| formula | case | theory | remark | passivation reaction energy (negative if exothermic) exchanging atoms with hcp Y and hcp Hf (Fermi level at mid-gap of amorphous InGaZnO4) [eV] |
|---|---|---|---|---|
| V_O with 2 Y replacing 2 adjacent Hf near the a-HfO₂/a-InGaZnO₄ interface | z = 0.0 Å into amorphous HfO₂, with z = 0 at interface 1 | HSE | one site in one model; includes a wider rearrangement of the stack; a lower structure may be missing; a nearby site is lower; a lower state of another sort isn't counted; a hybrid's energy for a metal is a doubtful reference; not checked against measurements | 4.22 |